{"compound": "Ag3GeTe4", "space_group": "I-42m", "system": "(103) surface", "method": "r²SCAN+rVV10", "E_vac − E_F [eV]": 5.14}
{"compound": "Au3K2", "space_group": "No. 71", "system": "(001) surface", "method": "DFT (r2SCAN)", "E_vac − E_F [eV]": 1.57}
{"compound": "CuTi3", "space_group": "No. 123", "system": "(110) surface", "method": "DFT (r2SCAN)", "E_vac − E_F [eV]": 4.02}
{"compound": "ZnCo2Si", "space_group": "No. 123", "system": "(102) surface", "method": "DFT (r2SCAN)", "E_vac − E_F [eV]": 4.78}
{"compound": "Ga6Ho", "space_group": "No. 125", "system": "(101) surface", "method": "DFT (r2SCAN)", "E_vac − E_F [eV]": 4.01}
{"compound": "Hg2AuEu", "space_group": "No. 63", "system": "(041) surface", "method": "DFT (r2SCAN)", "E_vac − E_F [eV]": 3.42}
{"compound": "MnNbP", "space_group": "No. 62", "system": "(101) surface", "method": "DFT (r2SCAN)", "E_vac − E_F [eV]": 4.10}
{"compound": "RhTaP", "space_group": "No. 62", "system": "(012) surface", "method": "DFT (r2SCAN)", "E_vac − E_F [eV]": 4.41}
{"compound": "SnGaBa2N", "space_group": "No. 11", "system": "(001) surface", "method": "DFT (r2SCAN)", "E_vac − E_F [eV]": 2.36}
{"compound": "Pd5HfSi", "space_group": "No. 123", "system": "(101) surface", "method": "DFT (r2SCAN)", "E_vac − E_F [eV]": 4.41}
{"compound": "Hg3Zr5", "space_group": "No. 140", "system": "(321) surface", "method": "DFT (r2SCAN)", "E_vac − E_F [eV]": 3.89}
{"compound": "InPt7", "space_group": "No. 225", "system": "(110) surface", "method": "DFT (r2SCAN)", "E_vac − E_F [eV]": 4.98}